compound & symmetry & case & method & remark & average DOS within approximately ±0.4 eV of the Fermi level [states/eV per atom] \\
\hline
TaPbS$_{2}$ & P6$_{3}$/mmc, hexagonal & neutral S monovacancy, 32-atom host supercell & PBEsol & doubtful & 0.342 \\